DFT results

## 4H-silicon carbide (space group P63mc), pair made of C-site O and C-site O, polytype 4H, defect charge 0, local symmetry C1
HSE06 at r2SCAN's lattice results
⟨d(O–Si)⟩ (2 neighbors, defect O with the smaller minimum O–Si distance): 1.687 Å
average O–Si bond length (2 bonds) for the defect O atom farther from its nearest Si: 1.807 Å

## B-doped SiGe (F-43m, 3.7×10²⁰ cm⁻³, 1.56% of Ge sites substituted), ordered alloy supercell, periodic charge-neutral doping, pristine r2SCAN lattice constants, SOC not included
r²SCAN results
remark: not checked against measurements
Fermi level position below the valence band maximum of the undoped host at the same hole concentration with a jellium background: 0.190 eV